Simulation summary

ZrPt2Se6 [P-3m1], Ta substituting for Zr, 1 in 4; GFN1-xTB (tight binding) (remark: doubtful: it relaxed to a cell whose proportions differ from the given one's by over 8%); average DOS within approximately ±0.4 eV of the Fermi level 0.571 states/eV per atom
ZnPtSr [#194]; r2SCAN (remark: doubtful); average DOS within approximately ±0.4 eV of the Fermi level 0.336 states/eV per atom
ZrTi2Nb3Ni9 [P1]; PBEsol; average DOS within approximately ±0.4 eV of the Fermi level 0.925 states/eV per atom; formation energy referenced to the Cm phases of Ti₂Nb₄Ni₉ and Zr₄Ti₂Ni₉ 3.767 meV/atom
CoNb₃ [#223], neutral cobalt on the niobium site, 32-atom cell; HSE06; average DOS within approximately ±0.4 eV of the Fermi level 0.605 states/eV per atom
Ir₈BaP₄ [#2]; r2SCAN; average DOS within approximately ±0.4 eV of the Fermi level 0.391 states/eV per atom
Pd₂HfZr [#65]; r2SCAN; average DOS within approximately ±0.4 eV of the Fermi level 0.849 states/eV per atom; G_Hill 26.70 GPa; Young's modulus E in the Hill approximation 75.49 GPa; ν (Hill average) 0.414; vL (polycrystal) 4.086 km/s; polycrystalline transverse sound velocity 1.567 km/s
Al₂GaC [#194], silicon incorporated on the gallium sublattice, 12.5% Si; vdW-DF3-opt1; average DOS within approximately ±0.4 eV of the Fermi level 0.235 states/eV per atom
Zr₅N₅O₂ [#12], neutral zirconium monovacancy (next to 5 N and 1 O), 36-atom cell; PBEsol (remark: doubtful: the average over energy may be far from the value at the Fermi level itself, and can even change the other way); average DOS within approximately ±0.4 eV of the Fermi level 0.098 states/eV per atom
VRu2Ga [Fm-3m], neutral V-on-Ga antisite, 32-atom cell; r2SCAN+SOC; average DOS within approximately ±0.4 eV of the Fermi level 0.535 states/eV per atom
Sc₃ZrN₄ [#221]; PBEsol; average DOS within approximately ±0.4 eV of the Fermi level 0.148 states/eV per atom
AgSr₂GeSi₂ [#69]; PBEsol; average DOS within approximately ±0.4 eV of the Fermi level 0.249 states/eV per atom
Ge₁₈S₁₈AsSe₁₇, 2D sheet; r2SCAN; average DOS within approximately ±0.4 eV of the Fermi level 0.215 states/eV per atom